* cubic YPtSb(110)/hexagonal LaSeF(10-12) interface: r2SCAN+rVV10 work of separation 1.03 J m⁻², shortest nearest-neighbour distance across the interface 2.19 Å, interfacial dipole shift 0.35 eV
* Ag on top of InAs(110): DFT (r2SCAN) specific interfacial energy 0.70 J m⁻²